Simulation summary

According to transition-state theory on PBEsol with r²SCAN+rVV10's prefactor, a single W adatom on Cu(111) with In in a quarter of its top layer (remark: not checked against measurements; the adatom is metastable, as it's lower once it enters or rearranges the surface; functionals disagree on its spin; the added element's arrangement is assumed; the prefactor is assumed, and may be tenfold off) has an exchange frequency per pathway with a surface atom at 25 °C of 0.018 s⁻¹, an exchange frequency per pathway with a surface atom at 100 °C of 12 s⁻¹, an exchange frequency per pathway with a surface atom at 250 °C of 19000 s⁻¹ and an exchange frequency per pathway with a surface atom at 400 °C of 1.1e+06 s⁻¹.